Simulation summary

HSE06+D3(BJ) run on LuBi3O4Br4 in I4mm, No. 107 finished: hole effective mass (harmonic mean over directions) = 0.963 m_0, Hill-averaged shear modulus GH = 30.95 GPa, E_Hill = 76.06 GPa, maximum zone-centre vibrational frequency of the computational cell = 558.7 cm-1, enthalpy of mixing ΔH_mix from the P4/nmm end members LuOBr and BiOBr = 7.932 meV atom⁻¹, polycrystalline Poisson's ratio ν (Hill average) = 0.229
r²SCAN run on Mg2Zn2STe3 in Pmm2, No. 25, uniaxial ε_[100] = +3%, ε⊥ = 0 finished: ε(0) = 10.4
GGA-PBEsol run on Y4Si3GeO14 in Pm, No. 6 finished: mean high-frequency relative permittivity = 3.420, static refractive index n(0) averaged over directions = 1.849
TASK run on Ca2LaNbO6 in I4/m, No. 87 (remark: doubtful) finished: conduction-band effective mass = 1.02 m_0
HSE06 run on WZr2TiN4 in Pmm2, No. 25 finished: calculated band gap = 0.00 eV
AM05 run on AgYS2 in I4_1/amd, No. 141 finished: hole effective mass (harmonic mean over directions) = 0.484 m_0
r²SCAN run on MgHgC4N4S4 in I-4, No. 82 (remark: doubtful) finished: hole effective mass (harmonic mean over directions) = 3.063 m_0
GGA-PBEsol run on Mg2Y in I4/mmm, No. 139 finished: density of states within about 0.2 eV of the Fermi energy = 0.956 states/eV per atom, average band velocity magnitude at EF = 4.217 10⁵ m/s, Hill-averaged shear modulus GH = 21.36 GPa, E_Hill = 54.52 GPa, elastic tensor component C11 = 58.99 GPa, elastic tensor component C12 = 24.72 GPa
TASK run on hexagonal Li3P, pressurized to 3 GPa finished: calculated lowest direct band-gap energy E_dir = 3.167 eV
HISS run on ZrSnSe2Te2 in C2/m, No. 12 finished: calculated band gap = 0.00 eV
r²SCAN+D3(BJ) run on CaIn2O4 in Fd-3m finished: conduction-band effective mass = 0.32 m_0
MACE-MPA-0 (machine-learned potential) run on Co2B in I4/mcm, No. 140 (remark: without LO-TO splitting) finished: highest-frequency Γ mode without LO–TO splitting = 505 cm-1
MACE-MPA-0 (machine-learned potential) run on Ta2W3Mn in R-3m, No. 166 (remark: without LO-TO splitting) finished: highest-frequency Γ mode without LO–TO splitting = 244 cm-1
r²SCANh run on KCdF2Br in P4/mmm, No. 123 finished: calculated band gap = 4.16 eV
AM05 run on SrAg2PbS4 in I-42m, +1.5% uniaxial strain along [100] finished: density of states within about 0.2 eV of the Fermi energy = 0.581 states/eV per atom
r²SCAN run on Ti2HgCl4 in C2/m, No. 12, pressurized to 1 GPa finished: calculated lowest direct band-gap energy E_dir = 0.394 eV
r²SCAN+D3(BJ) run on Al4SeS3Cl4 in P1, No. 1 finished: hole effective mass (harmonic mean over directions) = 1.494 m_0, maximum zone-centre vibrational frequency of the computational cell = 575.1 cm-1, enthalpy of mixing ΔH_mix from the C2/m end members AlSCl and AlSeCl = 2.021 meV atom⁻¹
PET-MAD-S 1.6 (machine-learned potential) run on In2GaAsBi2 in I-4m2, on the lattice of In2GaAsSb2 finished: lowest zone-centre optic mode frequency (negative when imaginary) = 32.32 cm-1
GGA-PBEsol run on YGa2AlN4 in Pmm2, No. 25 finished: bulk elastic modulus = 157 GPa
HSE06 run on Sr2PtPd3 in R-3m finished: lowest zone-centre optic mode frequency (negative when imaginary) = 68.54 cm-1
HSE06 run on CaAuZn2Si in I4mm, No. 107 finished: density of states within about 0.2 eV of the Fermi energy = 0.267 states/eV per atom
r²SCAN+rVV10 run on Fe4Ga3 in I4/mmm, No. 139 finished: density of states within about 0.2 eV of the Fermi energy = 0.482 states/eV per atom, degree of spin polarisation around EF = -37.13 %, largest single-site spin moment (m_max) = 2.705 μB
HISS run on geikielite (MgTiO3) in R-3, No. 148 finished: calculated band gap = 6.10 eV [expt.: band gap = 3.7 eV (geikielite)]
N12 run on Ga2Al5As4Sb3 in R3m, No. 160 finished: Hill-averaged shear modulus GH = 36.36 GPa, E_Hill = 91.36 GPa, elastic tensor component C11 = 115.4 GPa, elastic tensor component C12 = 38.99 GPa, elastic tensor component C13 = 31.60 GPa, elastic tensor component C33 = 127.1 GPa